r²SCAN+rVV10 run on Cd2Zn2Te3Se in C2, neutral Zn vacancy, Zn-rich finished: defect formation energy = 2.8 eV
r²SCAN run on Sc₃BiGe₆Te₁₂ in P1̄, (12̄3) face (remark: perhaps lowered by a distortion) finished: surface energy = 0.3 J/m²
RPBE run on Co2ZnGa4Ge in Pm, (111) surface finished: DFT-RPBE adsorption energy E_ads of H = -0.24 eV
r²SCAN+rVV10 run on famatinite In₀.₂₅Ga₀.₇₅As finished: total magnetic moment per atom = 0.0 μB per atom
HSE06 run on CdSrO₂ in R3̄m finished: computed min. direct gap = 3.85 eV, computed SOC-corrected band gap = 3.28 eV, density = 4.76 g cm⁻³, energy above the lowest-energy combination of other phases = 127 meV per atom
r²SCAN+U+rVV10 run on Cu2B2O5 in C2/m finished: total magnetic moment per atom = 0.0 μB per atom
HSE06 run on BiBa₃O₅ in C2 finished: computed band gap = 0.8 eV
r²SCAN run on TaYNd₂N₄ in C2/c finished: rigidity modulus = 117 GPa, Young's modulus E = 288 GPa